{"compound": "AgHf3", "space_group": "Pm-3n", "method": "DFT-r2SCAN", "reflectance (λ = 450 nm) [%]": 56, "reflectance (λ = 550 nm) [%]": 68, "reflectance (λ = 633 nm) [%]": 68, "reflectance (λ = 650 nm) [%]": 68}
{"compound": "Cu6Pd", "space_group": "R-3m", "method": "DFT-r2SCAN", "reflectance (λ = 450 nm) [%]": 60, "reflectance (λ = 550 nm) [%]": 66, "reflectance (λ = 633 nm) [%]": 70, "reflectance (λ = 650 nm) [%]": 71}